Compound, Theory, Remark, Result
face-centered cubic Al(111) grown on orthorhombic SrSn(010), r²SCAN+rVV10, -, work of separation W_sep 1.00 J/m²; d_min (film–substrate) 3.08 Å; contact potential difference 2.03 eV
rhombohedral Ga2O3(01-12) grown on cubic ZrO2(110), r²SCAN+rVV10, -, work of separation W_sep 2.02 J/m²; d_min (film–substrate) 1.88 Å; interface dipole (ID) 0.98 eV
hexagonal Ti(10-10) grown on orthorhombic GeSe(100), r²SCAN+rVV10, this method failed a lab check: work of separation, work of separation W_sep 2.83 J/m²
tetragonal Ti5Se4(110) grown on monoclinic ScTaO4(010), r²SCAN+rVV10, this method failed a lab check: work of separation, work of separation W_sep 0.98 J/m²
MgCu2-type ZrW2(111) grown on orthorhombic Si2N2O(110), r²SCAN+rVV10, this method failed a lab check: work of separation, work of separation W_sep 3.08 J/m²
"cubic AlAs(110) grown on tetragonal CdSiAs2(110), lattice match 3", r²SCAN+rVV10, -, ideal work of separation 0.88 J/m²; closest approach of atoms across the junction 2.41 Å; interfacial dipole step Δ_dip 0.11 eV
Pnma GdGaO3(100) on C2221 BaNb2O6(010), r²SCAN+rVV10, -, work of separation W_sep 1.65 J/m²; d_min (film–substrate) 1.89 Å; interface dipole (ID) -0.01 eV
TiSi2(021) (Cmcm) grown on orthorhombic MoO3(100), r²SCAN+rVV10, this method failed a lab check: work of separation, work of separation W_sep 1.75 J/m²